Compound, Space group, Method, Result
ScCu₅Sn₂, P4/mmm, r²SCAN, electron occupation of the 5p subshell per tin atom 3.5; Sn 5p-band center vs. EF (occupied states) -3.78 eV
YNiP, P6̄m2, r²SCAN, electron occupation of the 4d subshell per yttrium atom 2.1; Y 4d-band center vs. EF (occupied states) -2.91 eV; electron occupation of the 3d subshell per nickel atom 8.9; Ni 3d-band center vs. EF (occupied states) -2.08 eV; electron occupation of the 3p subshell per phosphorus atom 4.0; P 3p-band center vs. EF (occupied states) -3.96 eV
CaLaPtGa, Amm2, r²SCAN, electron occupation of the 4s subshell per gallium atom 1.4; Ga 4s-band center vs. EF (occupied states) -6.20 eV; electron occupation of the 4p subshell per gallium atom 2.5; Ga 4p-band center vs. EF (occupied states) -1.89 eV
Cu₆AuGe₂, P6̄2m, r²SCAN, electron occupation of the 4p subshell per germanium atom 3.2; Ge 4p-band center vs. EF (occupied states) -4.55 eV